Calculated properties

DFT (r2SCAN) predicts that Zn8In2O11 [Immm] has a magnetic moment per atom of 0.0 Bohr magnetons per atom.
RPBE predicts that the Mn2C(011) surface [Pnnm] (slab: large) has a H adsorption energy (RPBE) of -0.31 eV.
DFT (r2SCAN) predicts that the (001) surface of Ti2MnCu2Hg2 [I4/mmm] has a work function Φ of 4.4 eV.
r²SCAN+rVV10 predicts that Ga5Zn4CsTe3Se9 [P1] has a V/N of 26 Å³ per atom.
r²SCAN+U predicts that NiMgSi2O6 [P21/c] has a V/N of 10 Å³ per atom.
DFT (r2SCAN) gives AlHo2Ge2 [Immm] (remark: 4f moments left out) a magnetic moment per atom of 0.0 Bohr magnetons per atom.
DFT (r2SCAN) gives Tm2BaO4 [P-6] a self-trapped hole level depth of 1.92 eV and a self-trapping energy for holes of 0.67 eV.
DFT (r2SCAN) gives Ti6Au2N5 [R-3m] a crystal density of 8.51 g cm⁻³ and a D(E_F) of 0.36 per eV per atom.
DD-r²SCANH with spin-orbit coupling predicts that ordered BeGe0.5Si0.5N2 [I-4] has a computed band-gap energy of 5.6 eV.
r²SCAN+rVV10 predicts that the In6Pd4RhLi5(331) surface [F-43m] has a specific surface energy of 1.1 J/m².
DFT (r2SCAN) gives the Zn3Ni(11-1) surface [Cm] (spin polarisation off) a specific surface energy of 1.5 J/m².
r²SCAN+U predicts that Mg30ZnFeO32 [P4/mmm] (remark: the magnetic order is undecided) has a highest magnetic moment on any atom of 3.46 μ_B, a J_s of 0.08 T and an E(lowest non-FM order) − E(FM) of 0.0 meV per magnetic atom.
r²SCAN+rVV10 gives the neutral Te vacancy in Sr16Ge3As2Te7 [P1] (at the Te-rich extreme) an E_f of 4.4 eV.
learned potential, on a structure that it relaxed and DFT didn't gives the AgCuPd2(10-14) surface [R-3m] an E_ads(O) from an ML potential on its own relaxed geometry without DFT relaxation of 1.52 eV, an E_ads of OH (MLIP energy and geometry, no DFT relaxation) of 0.44 eV and an E_ads(O) − E_ads(OH) (ML potential energies and geometry, not DFT-relaxed) of 1.08 eV.
DFT (r2SCAN) predicts that Ta2HfC3 [P63mc] has an E_form of -0.8 eV/atom.
DFT (r2SCAN) predicts that AlB2-type NbB2 [P6/mmm] has a V/N of 9 Å³ per atom.